{"formula": "O-site N dopant in amorphous InGaZnO (In/Ga/Zn = 4/1/1)", "case": "first coordination shell of the O site before defect formation: Ga 2.00 Å, Zn 2.07 Å, In 2.27 Å, In 2.30 Å", "xc": "HSE06 (relaxed in HSE06)", "remark": "a learned potential made the glass; not checked against measurements, and a related check on crystals missed; one site in one model; includes a lasting rearrangement of the glass", "donor ionization energy (+1/0) [eV]": -0.08, "Ec − ε(0/-1) [eV]": 0.57, "ε(+1/0) − Ev [eV]": 2.51, "acceptor ionization energy (0/-1) [eV]": 1.86}